Calculated properties

Task: estimate the HSE result for gadolinium disilicate (C2/m) (temperature: 300) (remark: without scattering by spins).
Answer: largest principal value of the lattice thermal conductivity tensor at 300 K (HSE06, phonon BTE) 9.19 W/(m K), orientation-averaged phonon thermal conductivity at 300 K excluding phonon-isotope scattering (BTE with the HSE06 hybrid functional) 7.20 W/(m K), a-axis lattice thermal conductivity at 300 K (BTE, HSE06) 9.10 W/(m K), κ$_{lat}$ along the b axis at 300 K from the phonon Boltzmann equation in HSE06 5.01 W/(m K) and HSE06 κ$_{ph}$(300 K) along the crystallographic c axis from the Peierls–Boltzmann equation 7.27 W/(m K)